PBEsol on r2SCAN+rVV10 geometries predicts that a free film of body-centred tetragonal (P42/mnm) GaN (bare, surface-energy model (bulk + surface energies only)) (remark: the same calculation in r2SCAN+rVV10 missed its lab check; rough under about 2 nm) has a thickness below which it is more stable than the wurtzite (P63mc) phase (at that phase's density) of 1.4 nm.
one-shot HSE06 on r2SCAN+rVV10 orbitals and geometries gives a free film of body-centred tetragonal (P42/mnm) ZnO (Δμ_H2O = -1.0 eV relative to a free H2O molecule at 0 K, bulk and surface energies only) (remark: the same calculation in r2SCAN+rVV10 missed its lab check; rough under about 2 nm) a thickness below which it is more stable than the wurtzite (P63mc) phase (at that phase's density) of 0.50 nm.